HSE06//r2SCAN+rVV10 predicts that initially bare α-Al2O3(0001), after replacing 2.9 O per nm² by 2 F each (1.37 nm² cell) has a shift of the vacuum level from the unmodified surface (against the potential deep in the slab) of 0.97 eV.

r2SCAN + Boltzmann transport with a constant mean free path predicts that LuNi4As2 in P42/mnm (r2SCAN structure) (remark: not checked against measurements) has a transverse orbital magnetoresistance Δρ/ρ (averaged over three axes, with field times mean free path at 100 T nm) of 3.1 %, a transverse orbital magnetoresistance Δρ/ρ (averaged over three axes, with field times mean free path at 1000 T nm) of 56 %, a longitudinal orbital magnetoresistance Δρ/ρ (averaged over three axes, with field times mean free path at 100 T nm) of 1.5 % and a longitudinal orbital magnetoresistance Δρ/ρ (averaged over three axes, with field times mean free path at 1000 T nm) of 20 %.

r2SCAN+rVV10 predicts that Fe in place of Ti at the head-to-tail 90° domain wall on (101) in tetragonal PbTiO3 (charge -1, defect at (0.5, 0.5, 0.5) of the non-polar parent's cell, one defect per 89 Å² of wall) (remark: not checked against measurements; the periodic cell distorts the wall's potential step; uncorrected for its images' field, which can attract the wall) has a binding energy to the wall (positive if they attract) of 0.044 eV and a size of its energy difference between the two domains of 0.001 eV.

rev-vdW-DF2 gives the reaction Co(Cp)* → Co* + (Cp)* on Co(0001) (remark: this method puts whole depositions too far uphill) a reaction energy (each species adsorbed separately) of 0.11 eV.

r2SCAN+rVV10 gives rutile TiO2 (epitaxial (001) film with 25% of the strain needed to match RhO2, P42/mnm symmetry) (remark: not checked against measurements) a mean bond length of Ti of 1.950 Å, a shortest bond of Ti of 1.946 Å, an effective coordination number of Ti of 6, a largest displacement of Ti from its ideal site of 0.00 Å and a largest displacement of O from its ideal site of 0.01 Å.

r2SCAN+rVV10 gives the 180-degree domain wall lying in (010) in ferroelectric Pca21 Hf0.964Y0.018Nb0.018O2 (tetragonal mode changing sign across the wall, no offset between polar layers, locally Pbca, one random occupation of a 168-site cell) a mean bond length of Hf (inside a domain) of 2.145 Å, a mean bond length of Y (inside a domain) of 2.272 Å, a mean bond length of Nb (inside a domain) of 2.074 Å and a mean bond length of Hf (at the wall) of 2.144 Å.

r2SCAN on HSE06 geometries gives As on N's site next to a vacancy of N in wurtzite GaN in P63mc (charge 0, spin 1/2, about Cs symmetry, nucleus: Ga with 3 N at 1.94 to 1.99 Å, with the most spin, mean of 2 alike) (remark: the isotropic part lacks core polarization; in a test radical the isotropic part was over 25% off the all-electron value) an isotropic ⁶⁹Ga hyperfine coupling a of 774 MHz and an axial ⁶⁹Ga hyperfine coupling b (A∥ = a + 2b) of 37.2 MHz.

r2SCAN + Boltzmann transport predicts that ScNi2Si2 in I4/mmm (remark: this method missed its lab check) has a phonon-limited resistivity at 295 K (along a) of 20.8 μΩ cm, a phonon-limited resistivity at 295 K (along c) of 10.8 μΩ cm and a phonon-limited resistivity at 295 K (averaged over directions) of 15.9 μΩ cm.